Computed values

Within HSE06@PBE, monoclinic Mg3Al2N4 (C2/c) (biaxially strained by -2.25% in the (010) plane, cell otherwise fixed) is found to have a calculated VBM–CBM gap of 4.4 eV.